Simulation summary

* monoclinic zirconium(IV) oxide in P2₁/c, #14, defect pair of Ca substituting for Zr and Al substituting for Zr (Ca_Zr–Al_Zr), in the q = -3 charge state: DFT-r2SCAN Bader charge on a single O atom at 0.9 Å from the defect centre -1.44 e, Bader charge on a single O atom at 2.2 Å from the defect centre -1.38 e, Bader charge on a single O atom at 2.4 Å from the defect centre -1.40 e, Bader charge on a single O atom at 2.5 Å from the defect centre -1.35 e, Bader charge on a single Zr atom at 2.8 Å from the defect centre 2.63 e, Bader charge on a single Zr atom at 3.0 Å from the defect centre 2.65 e
* bixbyite diindium trioxide in Ia3̄, #206, defect pair of interstitial O and Mo substituting for In (Oᵢ–Mo_In), charge 0, spin 1/2, on the In site with 6 O at a mean 2.19 Å, about C1 symmetry, nucleus: Mo with 7 O at 1.80 to 2.38 Å, part of the defect and with the most spin: DD-PBE0 on HSE06 geometries spin density integrated over the atom's Voronoi cell 0.828 electrons